First-principles data

According to r2SCAN, Se-doped BP (F-43m, 6.7×10²⁰ cm⁻³, 1.56% of P sites substituted) (neutral dopants on a regular lattice, r2SCAN cell of the dopant-free crystal, SOC off) (remark: the same calculation in HSE06 missed its lab check) has a theoretical electron-induced band gap change in the pristine host (jellium model, equal carrier density) of -0.005 eV, an optical mass of the pristine host at the same free-electron density with compensating jellium of 0.376 m_0 and a bare plasma frequency ωp of the dopant-free host with equally many electrons in jellium of 1.57 eV. At the PBEsol on HSE06 geometries level, Ti on Mg's site next to a vacancy of Mg in MgO (space group Fm-3m) (charge +1, spin 1/2, about Cs symmetry, nucleus: Ti with 6 O at 1.87 to 2.11 Å, part of the defect, 4.57 Å from the atom with the most spin) (remark: not checked against measurements; HSE06, which gave the structure, may spread the hole too far) shows a CQ(⁴⁷Ti) of -16.1 MHz. According to r2SCAN ΔSCF, an O atom (neighbours Zn at 1.99 Å (which has 4 O), In at 2.14 Å (6 O), In at 2.21 Å (5 O), In at 2.44 Å (6 O); 2.55 Å from the defect) at an O vacancy holding one H (charge -1; as H on metal; the missing O was bonded to 1 In and 2 Zn; nearest metals Zn at 1.6 Å, Zn at 1.8 Å, In at 1.8 Å, In at 2.8 Å and Zn at 2.8 Å) in amorphous mixed oxide of indium, gallium and zinc in the atomic proportions 1:1:4 (remark: not checked against measurements; a learned potential made the glass; metals trap two of the electrons, and in HSE06 such forms are almost never as stable as charge +1; without the cell's charged background, about 0.2 eV higher per unit of positive charge) has an O 1s core-level binding energy shift relative to the O average in the defect-free film of -0.73 eV. According to r2SCAN+rVV10 with HSE06 band edges, a Rh atom occupying a Ga lattice site in GaSb (gallium antimonide) (remark: an unsure finite-size correction; spin-orbit coupling matters here, and is left out; less sure for a partly filled d or f shell; a lower state may be missing) has a transition level ε(0/-) measured from the VBM of 0.57 eV and a transition level ε(0/-) measured down from the CBM of 0.31 eV.